- ordered Cd0.25Zn0.75S0.75Te0.25 in Cm, +3% uniaxial strain along [100], other dimensions held: revPBE0 theoretical smallest direct gap 1.760 eV, energy relative to the unstrained cell 6.217 meV/atom, uniaxial stress, positive in tension 2.723 GPa
- ordered In0.25Al0.75P0.5Sb0.25As0.25 in Amm2, at 1.5 GPa: HISS+SOC theoretical smallest direct gap 0.989 eV
- Co2SbAsS2 in P21, +3% uniaxial strain along [001]: PBEsol theoretical smallest direct gap 0.639 eV
- ordered Mg0.4Cd0.4Zn0.2Te in R3m: PBEsol+U theoretical smallest direct gap 0.999 eV